Calculated properties

## clean Ge(001)-(2×1) surface, reaction PH3(g) → PH2* + H* (dissociative adsorption) at the two atoms of one dimer (bare Ge and bare Ge), periodic surface cell, 2.56 nm²
r2SCAN+rVV10 results
P-Ge bond length of the newly formed bond in the product: 2.34 Å
H-Ge bond length of the newly formed bond in the product: 1.54 Å